Task: estimate the DD-r2SCANH result for AlBN2 (No. 115) (under biaxial strain of +1% in the (001) plane).
Answer: calculated minimum direct energy gap 5.164 eV

Task: estimate the hybrid DFT (HSE06) result for Zn4HgSTe4 (R3m).
Answer: calculated minimum direct energy gap 0.651 eV

Q: What does DD-r2SCANH give for SrNbSbO6 (Cm) (on the lattice of BaNbSbO6)?
A: The calculated minimum direct energy gap is 5.921 eV.

Q: What does DFT (LDA) give for CuBC4N4 (No. 215) ((001)-plane biaxial strain: -2.4%, cell clamped out of plane)?
A: The calculated minimum direct energy gap is 3.564 eV.